Simulation summary

When molybdenite (MoS₂) [P6₃/mmc] is calculated with LAK, the calculated maximum gap around the Fermi energy is 1.098 eV and the calculated energy gap between occupied and unoccupied states is 1.098 eV.

When hexagonal Al₃RuTi₂ [P6₃/mmc] is calculated with GGA-PBEsol, the bulk elastic modulus is 148 GPa.

When the (110) surface of Hf4PdCu [P4/mmm] (11.2 Å film) is calculated with r2SCAN+D3(BJ)-ATM, the average DOS within approximately ±0.2 eV of the Fermi level is 0.713 states/eV per atom.

When an yttrium atom occupying a lanthanum lattice site in hexagonal IrLa [P6₃/mmc] (1-in-16 replacement) is calculated with GGA-PBEsol, the substitutional energy is 0.00 eV.

We ran GGA-PBEsol on a neutral niobium self-interstitial in rhombohedral NbBiBa₂O₆ [R3] (30-atom host supercell) and found that its largest host-atom relaxation distance is 1.186 Å.

We ran PET-OMat-S+D3(BJ) (machine-learned potential) on a neutral hafnium self-interstitial in tetragonal ordered Hf₀.₅Zr₀.₅SnS₄ [I-4m2] (24-atom supercell, elemental reference states) and found that its formation energy E_f is -2.01 eV.

When a (0 0 1) slab of monoclinic Co₂NiSe₄ (t_film = 10.5 Å) is calculated with TM, the work function Φ is 5.14 eV.

When a tantalum atom occupying a zirconium lattice site in tetragonal ordered ZrCuGe₀.₅Si₀.₅P [P-4m2] (1-in-8 replacement) is calculated with GGA-PBEsol, the average DOS within approximately ±0.4 eV of the Fermi level is 0.246 states/eV per atom.

When an indium atom occupying a silicon lattice site (13-fold site) in hexagonal Zr₅Si₄ [P6₃/mcm] (1-in-16 replacement) is calculated with MACE-MPA-0 (machine-learned potential), the substitutional energy is 1.21 eV.

When a (11-20) slab of rhombohedral IrCuS₂ [R-3m] (t_film = 3.6 Å) is calculated with rev-vdW-DF2 (remark: doubtful: it includes the strain energy of another functional's geometry), the E_surf is 1.01 J m-2.

We ran LDA on a neutral S-on-Pd antisite in PdGeS [Pca21] (24-atom cell) and found that its calculated energy gap between occupied and unoccupied states is 0.120 eV.

When a neutral vacant cesium site in trigonal CrLiCs₂I₆ [P-3m1] (30-atom host supercell) is calculated with r²SCAN, the avg. 1NN radial relaxation around the defect (+ outward, − inward) is 0.011 Å and the largest host-atom relaxation distance is 0.045 Å.